Calculated properties

At the GGA-PBEsol level, Al3PAs2 (Imm2) shows a K0 of 77 GPa.